First-principles data

We ran HSE12s on tetragonal Rb<sub>2</sub>TeO<sub>4</sub> (rubidium tellurate) (I-42m) and found that its theoretical energy gap is 5.20 eV.